Calculations on alpha-PdCl2 with r2SCAN+rVV10 yield an E_form of -0.68 eV atom⁻¹. In the lab, it shows a formation enthalpy of -163 kJ/mol, or -0.563 eV/atom (orthorhombic). Calculations on Br1 Lu1 O1 (Pmmn, No. 59) with rev-vdW-DF2 yield an E_form of -2.93 eV atom⁻¹. With r2SCAN+rVV10, we obtain for Co3 Fe3 Si2 (P4_2/mcm, No. 132) an E_form of -0.40 eV atom⁻¹. With DFT-r2SCAN, we obtain for Bi1 O2 Rb1 (C2/c, No. 15) an E_form of -1.47 eV atom⁻¹. With PBE+U, we obtain for LiCrVO4F (P-1) an E_form of -2.55 eV atom⁻¹. Calculations on Li1 Te2 Tl1 (I-42d, No. 122) with DFT-PBE yield an E_form of -0.45 eV atom⁻¹. With DFT-PBE, we obtain for Gd2 Ge2 In1 (P4/mbm, No. 127) an E_form of -0.73 eV atom⁻¹. Calculations on F3 I1 Pb2 (Cmcm, No. 63) with DFT-r2SCAN yield an E_form of -2.08 eV atom⁻¹. Calculations on Sr6CoInSi (Immm) with DFT-r2SCAN yield an E_form of -0.17 eV atom⁻¹. With DFT-r2SCAN, we obtain for Cu2 Ge1 S4 Sr1 (I-42m, No. 121) an E_form of -0.90 eV atom⁻¹. With r2SCAN+rVV10, we obtain for chalcopyrite CuFeS2 an E_form of -0.53 eV atom⁻¹. When it is measured, the formation enthalpy is -190.4 kJ/mol, or -0.4933 eV/atom (tetragonal, 298 K). With DFT-PBE, we obtain for Ho3 Tl2 (P4/mbm, No. 127) an E_form of -0.28 eV atom⁻¹. Calculations on Ca2 Cl3 Mn1 P1 (P3m1, No. 156) with DFT-r2SCAN yield an E_form of -2.10 eV atom⁻¹. Calculations on C1 N4 Si2 (Aea2, No. 41) with DFT-r2SCAN yield an E_form of -0.77 eV atom⁻¹. With DFT-r2SCAN, we obtain for Sb1 Te2 Tl1 (R-3m, No. 166) an E_form of -0.25 eV atom⁻¹. Calculations on Ag1 F5 Ni1 Tl2 (P4/mmm, No. 123) with r2SCAN+U yield an E_form of -1.87 eV atom⁻¹.